Calculated properties

hydroxylated α-Al2O3(0001) with 15.3 bridging OH per nm², reaction O-H* + Ta(NtBu)(NMe2)3 → O-Ta(NtBu)(NMe2)2* + HNMe2 (first ligand exchange), in-plane supercell area of 1.37 nm²; rev-vdW-DF2//r²SCAN+rVV10 (remark: r2SCAN+rVV10 missed its lab check on barriers; a lower path may exist; includes a rearrangement after desorption); overall barrier height including desorption, max(E_j − E_i) over all states i and later states j 0.69 eV
O in-diffusion at the Si/Ti-terminated C54-TiSi2(131) surface, axes a < b < c, the most weakly bound atom of an adsorbed layer of 5.4 O atoms/nm² (4 per cell), with the others left on the surface, from its most stable site on the surface to that up to 2.15 Å deep; rev-vdW-DF2 (remark: not checked against measurements; a lower route may have been missed; the saddle leads to a state with another adatom moved); energy barrier for the entire pathway, neglecting zero-point vibrational energy 1.70 eV; barrier zero-point correction ΔZPE -0.02 eV; pre-exponential factor at 300 °C 6e+12 s⁻¹
outward N diffusion step at the TiSi(210) surface terminated by Si and Ti, axes b < c < a, the most weakly bound atom of an adsorbed layer of 10.3 N atoms/nm² (10 per cell), with the others left on the surface, from its most stable site 2.15 to 4.3 Å deep to that up to 2.15 Å deep; BEEF-vdW on rescaled rev-vdW-DF2 geometries (remark: not checked against measurements; the layer reconstructs the surface, and other reconstructions may be lower); energy barrier for the entire pathway, neglecting zero-point vibrational energy 1.17 eV
amorphous HfO2 (6.7 OH/nm²), etch step *Hf + *OH + HF(g) + HF(g) → *Hf-F + HF(g) + H2O(g) (HF turning OH into H2O, with a second HF as the proton's relay), surface area of 1.19 nm² per cell; r²SCAN+rVV10 (remark: not checked against measurements; a better way to the gas may need less; no saddle was found; one patch of a glass that a learned potential made; the barrier from the intact adsorbed state is unknown); highest overall barrier between any state and a later state, with the desorption step counted 2.07 eV
Ru(10-10) with a terrace Cl density of 6.5 per nm², etch step *RuO2 + *Cl → RuO2Cl(g) (the Ru is an adatom, and takes Cl from the terrace), surface area of 0.92 nm² per cell; rev-vdW-DF2//r²SCAN+rVV10 (remark: not checked against measurements; its electronic state is in doubt; r2SCAN+rVV10's magnetism here may be an artefact; the open-shell product is less sure); highest overall barrier between any state and a later state, with the desorption step counted 5.19 eV
hexagonal La2O3(0001) hydroxylated to 10.0 OH/nm², reaction O-La(iPrCp)2* + H2O → O-La(iPrCp)(OH)* + iPrCpH (co-reactant's ligand exchange; following O-H* + La(iPrCp)3 → O-La(iPrCp)2* + iPrCpH; the grafted La is bonded to one O and two OH of the surface), A = 1.20 nm² per surface cell; ωB97M-V//r²SCAN+rVV10 (remark: r2SCAN+rVV10 missed its lab check on barriers; the barrier may be largely the molecule's release from another site; the path ends above the lowest product, and the step's own rise may be far lower); energetic span δE, max(E_j − E_i) with state j after state i, desorption included 1.75 eV
H-covered Si(001)-2×1, strained by −1.5% in its plane, reaction H* + H* → H2(g) (recombinative desorption; both atoms leave one Si atom) with both atoms from the first of two neighbouring top atoms that aren't dimerised (SiH-H and SiH-H), 2.29 nm² cell; ωB97M-V//r²SCAN+rVV10 with a CCSD(T) cluster correction (remark: r2SCAN+rVV10 missed its lab check on barriers; a higher saddle may lie on the way; includes a rearrangement after desorption); energetic span δE, max(E_j − E_i) with state j after state i, desorption included 2.12 eV
inward diffusion of S at the Si-terminated Mo3Si(110) surface, 1.5 S atoms/nm², from its most stable site up to 2.15 Å deep to that 2.15 to 4.3 Å deep; rev-vdW-DF2 (remark: not checked against measurements; a host atom moved far off its site; metastable, as a structure with a displaced host atom lies lower); energy barrier for the entire pathway, neglecting zero-point vibrational energy 2.55 eV; barrier zero-point correction ΔZPE 0 eV; pre-exponential factor at 300 °C 3.2e+12 s⁻¹
outward O diffusion step at the RuAl(110) surface terminated by Al and Ru, 1.3 O atoms/nm², from the most stable subsurface site within 2.15 Å of the surface to the most stable surface site; BEEF-vdW on rescaled rev-vdW-DF2 geometries (remark: not checked against measurements); energy barrier for the entire pathway, neglecting zero-point vibrational energy 0.00 eV
outward diffusion of B at the Al/Rh-terminated RhAl(110) surface, 1.3 B atoms/nm², from its most stable site 2.15 to 4.3 Å deep to that up to 2.15 Å deep; RPBE on rescaled rev-vdW-DF2 geometries (remark: not checked against measurements); energy barrier for the entire pathway, neglecting zero-point vibrational energy 0.55 eV
F out-diffusion at the Ni-terminated (100) face of δ-Ni2Si, b < a < c setting, least strongly bound F of an adlayer of 9.6 nm⁻² (5/cell), others kept on the surface, most stable subsurface site (≤ 2.15 Å deep) → most stable surface site; BEEF-vdW on rescaled rev-vdW-DF2 geometries (remark: not checked against measurements; the layer reconstructs the surface, and other reconstructions may be lower; a whole plane shifted sideways, so it may depend on the slab's size; the saddle leads to a state with another adatom moved); energy barrier for the entire pathway, neglecting zero-point vibrational energy 0.21 eV
outward P diffusion step at the Ti5Si3(0001) surface terminated by Si and Ti, 2.1 P atoms/nm², from the lowest-energy site at a depth of 2.15–4.3 Å to the lowest-energy site within 2.15 Å below the surface; rev-vdW-DF2 (remark: not checked against measurements); energy barrier for the entire pathway, neglecting zero-point vibrational energy 3.45 eV; barrier zero-point correction ΔZPE -0.03 eV; pre-exponential factor at 300 °C 8.1e+12 s⁻¹
near-surface S out-diffusion in Nb(110), 1.6 S atoms/nm², from the most stable subsurface site within 2.15 Å of the surface to the most stable surface site; r²SCAN+rVV10 on rescaled rev-vdW-DF2 geometries (remark: not checked against measurements; a host atom moved far off its site); energy barrier for the entire pathway, neglecting zero-point vibrational energy 0.24 eV
α-cristobalite SiO2(101) with a single-silanol density of 4.9 nm⁻², reaction O-AlMe2* + H2 → O-AlHMe* + CH4 (co-reactant's ligand exchange; following O-H* + AlMe3 → O-AlMe2* + CH4; the grafted Al is bonded to one O and one OH of the surface), in-plane supercell area of 1.63 nm²; RPBE//r²SCAN+rVV10 (remark: r2SCAN+rVV10 missed its lab check on barriers; includes a rearrangement after desorption); overall barrier height including desorption, max(E_j − E_i) over all states i and later states j 1.62 eV
N out-diffusion at Al-terminated Al3Ti(110), 1.4 N atoms/nm², from the lowest-energy site at a depth of 2.15–5 Å to the lowest-energy site within 2.15 Å below the surface; r²SCAN+rVV10 on rescaled rev-vdW-DF2 geometries (remark: not checked against measurements); energy barrier for the entire pathway, neglecting zero-point vibrational energy 1.33 eV
inward transport of F at the Al-terminated γ-TiAl(110) surface, indices of the four-atom cell, the most weakly bound atom of an adsorbed layer of 4.4 F atoms/nm² (3 per cell), with the others left on the surface, from its most stable site on the surface to that up to 2.15 Å deep; RPBE on rescaled rev-vdW-DF2 geometries (remark: not checked against measurements; the saddle leads to a state with another adatom moved); energy barrier for the entire pathway, neglecting zero-point vibrational energy 2.62 eV
inward migration of B at Si-terminated MnP-type RhSi(011), cell axes with b < a < c, 1.3 B/nm², from the most stable site within the top 2.15 Å to the most stable site 2.15–4.3 Å below the surface; rev-vdW-DF2 (remark: not checked against measurements; metastable, as a structure with a displaced host atom lies lower); energy barrier for the entire pathway, neglecting zero-point vibrational energy 1.36 eV; barrier zero-point correction ΔZPE -0.01 eV; pre-exponential factor at 300 °C 6.1e+12 s⁻¹
AlN(10-10) fully covered by NH2 on the top Al sites and H on the top N sites, one per site, reaction N-H* + N-AlCl2* → (N)2AlCl* + HCl (later ligand exchange; following N-H* + AlCl3 → N-AlCl2* + HCl; the grafted Al is bonded to one N and two NH2 of the surface), A = 0.93 nm² per surface cell; rev-vdW-DF2//r²SCAN+rVV10 (remark: r2SCAN+rVV10 missed its lab check on barriers; may be largely strain; other bonds change too; the path ends above the lowest product, and the step's own rise may be far lower; the saddle may be that of another motion); energetic span δE, max(E_j − E_i) with state j after state i, desorption included 2.89 eV
pristine (010) facet of β-phase Ga2O3, etch step *Ga + *OH + HF(g) → *Ga-F + H2O(g) (HF turning OH into H2O; once the site has reacted with 1 HF), simulation cell of 1.37 nm²; r²SCAN+rVV10 (remark: not checked against measurements; a higher saddle may lie on the way; includes a rearrangement after desorption; the surface is metastable, as it has a lower form); maximum energy increase from any state to any later state along the reaction path, counting desorption 1.76 eV
β-phase Si3N4(0001) at coverages of 6.0 NH2 nm⁻² and 6.0 NH nm⁻², reaction N-H* + Al(NMe2)3 → N-Al(NMe2)2* + HNMe2 (first ligand exchange), in-plane supercell area of 1.50 nm²; HSE06-D3(BJ)//r²SCAN+rVV10 with a ωB97M-V cluster correction (remark: r2SCAN+rVV10 missed its lab check on barriers; the path ends above the lowest product, and the step's own rise may be far lower); overall barrier height including desorption, max(E_j − E_i) over all states i and later states j 1.56 eV
InF3(01-12), ligand transfer F* + BCl3 → Cl* + BFCl2, which hands Cl to a top In atom (originally bonded to 6 F), surface area of 1.17 nm² per cell; RPBE//r²SCAN+rVV10 (remark: r2SCAN+rVV10 missed its lab check on barriers; a lower path may exist; a more strongly bound state lies off this path; the saddle may be that of another motion); highest overall barrier between any state and a later state, with the desorption step counted 0.36 eV
amorphous HfF4, ligand transfer F* + BBr3 → Br* + BFBr2, which hands Br to a top Hf atom (originally bonded to 6 F), 1.39 nm² cell; r²SCAN+rVV10 (remark: this method missed its lab check on barriers; a more strongly bound state lies off this path; one site of one small amorphous model); highest overall barrier between any state and a later state, with the desorption step counted 0.30 eV
diffusion of O toward the bulk at the Co/Si-terminated CoSi(100) surface, initial state: most stable surface site, final state: most stable subsurface site down to 2.15 Å, moving atom: the most weakly adsorbed of 8 O per cell (10.3 nm⁻²), others remain adsorbed; r²SCAN+rVV10 on rescaled rev-vdW-DF2 geometries (remark: not checked against measurements; the slab may have a lower magnetic state; metastable, as a structure with a displaced host atom lies lower; the highest saddle may be that of a move along the surface; the saddle leads to a state with another adatom moved); energy barrier for the entire pathway, neglecting zero-point vibrational energy 1.65 eV
hydroxylated ZnO (wurtzite) (0001), 5.6 bridging OH/nm^2, reaction O-H* + Ti(OiPr)4 → O-Ti(OiPr)3* + iPrOH (first ligand exchange), A = 1.08 nm² per surface cell; HSE06-D3(BJ)//r²SCAN+rVV10 (remark: r2SCAN+rVV10 missed its lab check on barriers; the polar slab has an unscreened field); energetic span δE, max(E_j − E_i) with state j after state i, desorption included 0.82 eV